Computed values

When an O atom (bonded to 1 In and 2 Zn; 2.55 Å from the defect) at an O vacancy holding one H (charge -1; as H on metal; the missing O was bonded to 1 In, 1 Ga and 2 Zn; nearest metals Zn at 1.7 Å, Zn at 1.8 Å, Ga at 1.8 Å, In at 2.6 Å and Zn at 3.3 Å) in a-InGaZnO4 (cooling rate 270 K/ps) is calculated with r²SCAN (remark: such values missed their lab check; a learned potential made the glass; it may ionize in a larger cell; metals trap two of the electrons, and in HSE06 such forms are almost never as stable as charge +1), the NQCC C_Q for ¹⁷O is 3.29 MHz and the asymmetry parameter η of the electric field gradient tensor is 0.75.
We ran r2SCAN+rVV10 on the etch step (*O)Si(CH3)3 + HF(g) + NH3(g) → (*O)SiF(CH3)2 + CH4(g) + NH3(g) (HF replacing CH3, with NH3 as the proton's relay) on TMS-capped α-cristobalite SiO2(101) (2.4 OTMS/nm², 2.4 OH/nm²) (1.63 nm² cell) and found that its ΔE_ZPE for the barrier measured from the adsorbed state is -0.04 eV, its ΔZPE‡ (separated reactants → TS) is 0.14 eV, its ZPE correction to the coadsorption energy of the two reactant molecules before reaction is 0.18 eV and its ZPVE correction to ΔE_rxn (separated products relative to separated reactants) is 0.02 eV.
When the band of the O-H stretch of hydrogen-bonded OH bonded to two Hf (the lower in wavenumber of 2 such; one mode per cell) at the reacting site before the step (O)2HfCl2* + H2O → (O)2HfCl(OH)* + HCl (earlier: HfCl4 binds at O-H and loses Cl as HCl, then the grafted group loses Cl as HCl to another O-H) on hydroxylated (-111)-oriented monoclinic HfO2 surface with 2.3 × 10¹⁴ terminal and 2.3 × 10¹⁴ bridging OH per cm² (1.3 nm² cell) is calculated with r2SCAN+rVV10 (remark: such values missed their lab check in r2SCAN+rVV10; rough for a hydrogen-bonded group), the ν_anh (Morse estimate) is 2942 cm⁻¹.
We ran HSE on S on Si's site next to interstitial C in diamond cubic Si (space group Fd-3m) (charge +1, spin 1/2, about Cs symmetry, nucleus: Si with 4 Si at 2.35 Å, 5.43 Å from the atom with the most spin, mean of 2 alike) (remark: the isotropic part lacks core polarization) and found that its ²⁹Si Fermi contact term is -5.33 MHz and its ²⁹Si dipolar hyperfine coupling T (A∥ = a_iso + 2T) is -1.16 MHz.
We ran optB88-vdW//rev-vdW-DF2 on BCl2* → BCl* + Cl* on Mo(110) (remark: not checked against measurements) and found that its ΔE_r (each adsorbed species calculated separately) is -1.17 eV.
We ran r2SCAN ΔSCF on the oxygen–oxygen complex (O(i)–O(i)) in alpha-alumina (charge -2, atom: Al with 5 O at 1.79 to 1.88 Å, 1.8 Å from the defect) (remark: such values missed their lab check, which had only other elements) and found that its E_B(Al 2p) − E_B(Al 2p, perfect crystal) is -0.79 eV, its initial-state component of the aluminum 2p XPS chemical shift, referenced to the defect-free host is -0.77 eV and its final-state term of the Al 2p CLS (referenced to the defect-free bulk) is -0.02 eV.
When CH3C(C)C(CH)(CH3)O* → CH3C(C)C(C)(CH3)O* + H* on Ru(0001) is calculated with r2SCAN+rVV10//rev-vdW-DF2 (remark: not checked against measurements), the ΔE_r (each adsorbed species calculated separately) is -0.47 eV.
We ran PBEsol + non-self-consistent spin-orbit coupling on rescaled r2SCAN geometries on a freestanding nanowire (growth direction [010], diameter 0.46 nm) of platinum silicide (PtSi) (space group Pnma, orthorhombic) (4 atoms per repeat, as Pt2Si2, 300 K, current along the wire) (remark: not checked against measurements; the relaxation wasn't fully converged; functionals differ widely on its moments; its moments gain little, and may vanish with more k-points) and found that its ballistic conductance G_b is 4.22 G₀, its conductance per unit cross-section in the ballistic limit is 1.97 ×10¹⁵ S/m², its area-normalized ballistic conductance relative to bulk is 4.85 and its CRTA conductivity divided by the bulk value at identical τ is 3.78.